Crystal; System; Functional; Remark; Result
AlCl3 adsorbed on amorphous Ta2O5 with 4.7 OH per nm²; coverage 0.79 per nm², intact; r2SCAN+rVV10; "partly dissociated, with a bond stretched by over 18%; one small patch, and a learned potential made the glass; the surface is metastable, as it has a lower form"; "shortest bond from adsorbate Cl to surface Ta 2.54 Å; shortest bond from adsorbate Al to surface O 1.86 Å; shortest hydrogen bond (O-H···Cl, from the surface's H to the acceptor) 2.19 Å; largest change in Al-Cl bond length on adsorption 0.382 Å"
HCl adsorbate on the clean (110) surface of tantalum; not dissociated, surface concentration 0.81E14 cm-2; r2SCAN+rVV10; at best metastable, as a reacted form is lower in r2SCAN+rVV10; "shortest bond from adsorbate Cl to surface Ta 2.72 Å; largest change in Cl-H bond length on adsorption 0.016 Å"
Si2Cl6/c-TaN(100), clean surface, distorted; not dissociated, surface concentration 0.65E14 cm-2; rev-vdW-DF2; "partly dissociated, with a bond stretched by over 18%; the thin slab distorts; the surface is metastable, as it has a lower form"; shortest bond from adsorbate Cl to surface Ta 2.50 Å
SiCl4 on the bare TaC(100) surface; not dissociated, surface concentration 0.78E14 cm-2; rev-vdW-DF2; -; shortest bond from adsorbate Cl to surface Ta 2.50 Å